DFT results

[HSE06 on r2SCAN geometries] amorphous InGaO_x (In/Ga = 3/1), In atom (bonded to 6 O; 2.62 Å from the defect) at interstitial H (charge -1; as a hydroxyl; nearest metals In at 2.6 Å, In at 2.6 Å, In at 2.6 Å, In at 2.8 Å and In at 3.1 Å) (remark: such values missed their lab check, which had only other elements; a learned potential made the glass; it may ionize in a larger cell; metals trap two of the electrons, and in HSE06 such forms are almost never as stable as charge +1; includes a lasting rearrangement of the glass): ¹¹⁵In quadrupolar coupling constant C_Q = -155 MHz
[HSE06 on r2SCAN geometries] InGaZnO4 quenched into the amorphous state at 270 K ps⁻¹, In atom (bonded to 4 O; 3.52 Å from the defect) at an O vacancy (charge 0; the missing O was bonded to 2 In, 1 Ga and 1 Zn; nearest metals Zn at 1.8 Å, In at 1.9 Å, In at 2.7 Å, Ga at 3.3 Å and Ga at 3.5 Å) (remark: such values missed their lab check, which had only other elements; a learned potential made the glass; includes a lasting rearrangement of the glass): ¹¹⁵In quadrupolar coupling constant C_Q = -144 MHz
[DFT-r2SCAN] amorphous In-Zn oxide (In:Zn = 2:1), In atom (bonded to 5 O; 3.90 Å from the defect) at an O vacancy holding two H (charge +2; as one H on metal and a hydroxyl; the missing O was bonded to 4 In; nearest metals In at 2.1 Å, In at 2.2 Å, In at 2.7 Å, In at 3.1 Å and In at 3.5 Å) (remark: such values missed their lab check, which had only other elements; a learned potential made the glass): ¹¹⁵In quadrupolar coupling constant C_Q = -126 MHz, EFG tensor asymmetry = 0.17
[DFT-r2SCAN] In2O3 (amorphous), In atom (bonded to 6 O; 2.71 Å from the defect) at interstitial H (charge +1; as a hydroxyl; nearest metals In at 2.7 Å, In at 2.7 Å, In at 2.8 Å, In at 3.1 Å and In at 3.3 Å) (remark: such values missed their lab check, which had only other elements; a learned potential made the glass; includes a lasting rearrangement of the glass): ¹¹⁵In quadrupolar coupling constant C_Q = -117 MHz, EFG tensor asymmetry = 0.71